Computed values

Calculations on BF3 adsorption on Si(100)-2×1 with a single H on each atom of every dimer (coverage 0.85 × 10¹⁴ cm⁻², molecular state) with r²SCAN+rVV10 yield a shortest nonbonded distance from adsorbate B to surface H of 2.38 Å and a largest change in B-F bond length on adsorption of 0.007 Å.

With r²SCAN+rVV10, we obtain for BMe3 adsorbed on Si0.5Ge0.5(100)-(2×1), with one H on each dimer atom (coverage 0.82 × 10¹⁴ cm⁻², molecular state) (remark: one random arrangement of the alloy) a shortest nonbonded distance from adsorbate B to surface H of 2.46 Å.